DFT results

Task: estimate the BEEF-vdW result for the (110) HfIr5Al4 surface [P4/mmm] (4.2 Å film).
Answer: density of electronic states g(E) within roughly 0.2 eV on either side of the Fermi level 0.650 states/eV per atom

Task: estimate the DFT-r2SCAN result for the (11-20) surface of CoAu2AgIn [P3m1] (4.3 Å film).
Answer: density of electronic states g(E) within roughly 0.2 eV on either side of the Fermi level 0.391 states/eV per atom, spin polarization ratio near the Fermi energy -27.52 % and max. atomic spin moment ms 1.950 μB

Q: What does HISS give for a film with its surfaces parallel to the (110) planes of HfTiMnRh (about 9 Å thick, with Co for the outermost Mn)?
A: The density of electronic states g(E) within roughly 0.2 eV on either side of the Fermi level is 0.303 states/eV per atom.

Task: estimate the optPBE-vdW result for the (100) Ta3Mo surface [Pmma] (9.2 Å film).
Answer: density of electronic states g(E) within roughly 0.2 eV on either side of the Fermi level 1.068 states/eV per atom

Q: What does DFT-r2SCAN give for HfZr2TiN4 [C2/m]?
A: The density of electronic states g(E) within roughly 0.2 eV on either side of the Fermi level is 0.362 states/eV per atom.

Task: estimate the vdW-DF3-opt2 result for the (101) WPtAu surface [P4/nmm] (8.1 Å film).
Answer: density of electronic states g(E) within roughly 0.2 eV on either side of the Fermi level 0.637 states/eV per atom

Task: estimate the DFT-PBEsol result for a (111) film of Ti6In2N (about 10 Å thick (on the ordered crystal's own axes), with Sc for the outermost In).
Answer: density of electronic states g(E) within roughly 0.2 eV on either side of the Fermi level 1.453 states/eV per atom, spin polarization ratio near the Fermi energy 16.70 % and max. atomic spin moment ms 0.282 μB

Q: What does DFT-r2SCAN give for the (010) Zr4Co surface [Ibam] (6.3 Å film)?
A: The density of electronic states g(E) within roughly 0.2 eV on either side of the Fermi level is 1.420 states/eV per atom.

Task: estimate the DFT-PBEsol result for a film with its surfaces parallel to the (100) planes of La3Ir (about 11 Å thick, with Y for the outermost La).
Answer: density of electronic states g(E) within roughly 0.2 eV on either side of the Fermi level 1.282 states/eV per atom

Q: What does HSE12 give for the (110) TiNb surface [P4/mmm] (14.5 Å film)?
A: The density of electronic states g(E) within roughly 0.2 eV on either side of the Fermi level is 0.955 states/eV per atom.

Task: estimate the DFT-HSE06 result for the (10-11) Rh3Al4 surface [R-3m] (10.7 Å film).
Answer: density of electronic states g(E) within roughly 0.2 eV on either side of the Fermi level 0.369 states/eV per atom

Task: estimate the optPBE-vdW result for SrPd2Al [R-3m].
Answer: density of electronic states g(E) within roughly 0.2 eV on either side of the Fermi level 0.458 states/eV per atom and average Fermi velocity 6.347 10⁵ m/s

Q: What does DFT-HSE06 give for the (110) Mg3Sc4Rh surface [P4/mmm] (9.2 Å film)?
A: The density of electronic states g(E) within roughly 0.2 eV on either side of the Fermi level is 0.575 states/eV per atom and the max. atomic spin moment ms is 0.418 μB.

Q: What does DFT-PBEsol give for the (10-10) Mg3La3PdIn2 surface [P-62m] (6.6 Å film) (remark: doubtful)?
A: The density of electronic states g(E) within roughly 0.2 eV on either side of the Fermi level is 1.403 states/eV per atom.

Q: What does DFT-PBEsol give for SnSi8C [R3m] (remark: doubtful)?
A: The density of electronic states g(E) within roughly 0.2 eV on either side of the Fermi level is 0.110 states/eV per atom.

Q: What does DFT-PBEsol give for the (10-10) WCo5 surface [P-62m] (11.3 Å film)?
A: The density of electronic states g(E) within roughly 0.2 eV on either side of the Fermi level is 1.267 states/eV per atom, the spin polarization ratio near the Fermi energy is -38.74 % and the max. atomic spin moment ms is 1.449 μB.

Q: What does MS1 give for the (100) surface of ZrNiSi [Imm2] (9.8 Å film)?
A: The density of electronic states g(E) within roughly 0.2 eV on either side of the Fermi level is 0.680 states/eV per atom.

Task: estimate the DFT-PBEsol result for the (001) surface of Hf4NbN4 [I4/m] (9.1 Å film).
Answer: density of electronic states g(E) within roughly 0.2 eV on either side of the Fermi level 0.363 states/eV per atom

Task: estimate the DFT-r2SCAN result for Ag2AsSe3 [Imm2].
Answer: density of electronic states g(E) within roughly 0.2 eV on either side of the Fermi level 0.431 states/eV per atom

Task: estimate the HSE12s+SOC result for the (101) Zr4AuAs surface [P4/mcc] (4.2 Å film).
Answer: density of electronic states g(E) within roughly 0.2 eV on either side of the Fermi level 0.888 states/eV per atom

Q: What does r2SCAN+D3(BJ) give for the (11-20) MgHfAs2 surface [R-3m] (9.5 Å film)?
A: The density of electronic states g(E) within roughly 0.2 eV on either side of the Fermi level is 0.210 states/eV per atom.

Q: What does DFT-HSE06 give for the (101) surface of MgZr3Co2 [P4/mmm] (5.9 Å film) (remark: doubtful)?
A: The density of electronic states g(E) within roughly 0.2 eV on either side of the Fermi level is 0.425 states/eV per atom.

Task: estimate the r2SCAN+rVV10 result for the (110) surface of NiAlGe [F-43m] (5.9 Å film).
Answer: density of electronic states g(E) within roughly 0.2 eV on either side of the Fermi level 0.391 states/eV per atom

Task: estimate the DFT-PBEsol result for the (100) surface of Au2Pd3Sn2 [C2/m] (9.0 Å film).
Answer: density of electronic states g(E) within roughly 0.2 eV on either side of the Fermi level 0.398 states/eV per atom

Q: What does rVV10 give for an ultrathin sheet of Hf2VS4Te2 [C2/m] (1 layer) (remark: doubtful)?
A: The density of electronic states g(E) within roughly 0.2 eV on either side of the Fermi level is 0.517 states/eV per atom.

Task: estimate the DFT-r2SCAN result for the (010) marcasite-type CoSe2 surface (17.2 Å film).
Answer: density of electronic states g(E) within roughly 0.2 eV on either side of the Fermi level 0.574 states/eV per atom

Task: estimate the DFT-PBEsol result for Fe2Ir3Zn [P4/mmm].
Answer: density of electronic states g(E) within roughly 0.2 eV on either side of the Fermi level 0.908 states/eV per atom, spin polarization ratio near the Fermi energy 2.64 %, Voigt–Reuss–Hill shear modulus 131.8 GPa, Hill-averaged Young's modulus 338.5 GPa, C11 484.1 GPa and C12 113.9 GPa

Task: estimate the BEEF-vdW result for the (001) ScIrGa2 surface [P21/m] (14.4 Å film).
Answer: density of electronic states g(E) within roughly 0.2 eV on either side of the Fermi level 0.604 states/eV per atom

Task: estimate the r2SCAN+SOC result for TaWC2 [P-6m2].
Answer: density of electronic states g(E) within roughly 0.2 eV on either side of the Fermi level 0.439 states/eV per atom

Task: estimate the DFT-r2SCAN result for the (100) surface of Mg2ZrRh [I4/mmm] (4.3 Å film).
Answer: density of electronic states g(E) within roughly 0.2 eV on either side of the Fermi level 0.726 states/eV per atom

Q: What does DFT-HSE06 give for CaScNi2Al4 [Amm2]?
A: The density of electronic states g(E) within roughly 0.2 eV on either side of the Fermi level is 0.395 states/eV per atom.

Task: estimate the DFT-PBEsol result for YTaN2 [P63/mmc].
Answer: density of electronic states g(E) within roughly 0.2 eV on either side of the Fermi level 0.037 states/eV per atom, Voigt–Reuss–Hill shear modulus 175.4 GPa, Hill-averaged Young's modulus 430.9 GPa, C11 481.2 GPa, C12 147.2 GPa and C13 150.6 GPa